Calculated properties

At the derived from HSE06, and from the study of self-trapping (r²SCAN, with the carrier's self-interaction removed) level, As1 Li1 O6 W1 [Pna2_1, #33] shows a computed bandgap minus the depth of the self-trapped hole (STH) level of 2.58 eV. According to derived from HSE06, and from the study of self-trapping (r²SCAN+rVV10, with the carrier's self-interaction removed), Cl3 Pb1 Rb1 [Pnma, #62] has a computed bandgap minus the depth of the self-trapped hole (STH) level of 2.53 eV.